Calculated properties

When Ba4AsSe2 (space group P21/m) is calculated with N12, the density of states within about 0.4 eV of the Fermi energy is 0.559 states/eV per atom.
We ran PBEsol on the neutral point defect V<sub>S</sub> (next to 1 Sn and 2 Ta) in a sheet of TiSn<sub>2</sub>TaS<sub>8</sub> (36-atom supercell) and found that its density of states within about 0.4 eV of the Fermi energy is 0.279 states/eV per atom.
When a neutral Cd vacancy (site 2 of 5) in Cd5Hg2Se7 (space group P1) (28-atom cell) is calculated with WC, the theoretical max. energy gap near E<sub>F</sub> is 0.367 eV and the theoretical energy gap between occupied and unoccupied states is 0.000 eV.
When a (110)-oriented film of KNa<sub>2</sub>Sb (~8 Å thick) is calculated with LDA, the ionization potential (IP) is 3.53 eV.
We ran HSE06 on a neutral Ca vacancy in CaCO3 (space group P-1) (30-atom cell) and found that its theoretical max. energy gap near E<sub>F</sub> is 5.831 eV, its theoretical energy gap between occupied and unoccupied states is 0.279 eV, its total spin magnetic moment of the cell is 2 Bohr magnetons and its max. atomic spin moment m<sub>s</sub> is 0.316 Bohr magnetons.
When the (001) surface of Zr<sub>2</sub>Ni<sub>7</sub> (space group C2/m, #12) (t<sub>film</sub> = 17.9 Å) is calculated with PBEsol, the surface energy per unit area is 2.43 J/m^2.
We ran r²SCAN on Na2Li3SbO5 (space group Cm) and found that its mixing energy relative to Li<sub>5</sub>SbO<sub>5</sub> and Na<sub>5</sub>SbO<sub>5</sub> in the C2/m structure is 59.10 meV atom⁻¹.
We ran r²SCAN on the neutral point defect V<sub>Cu</sub> in BaCuO<sub>2</sub> (space group P4/mmm, #123) (32-atom supercell, referenced to the pure elements) and found that its E<sub>f</sub> is 1.36 eV.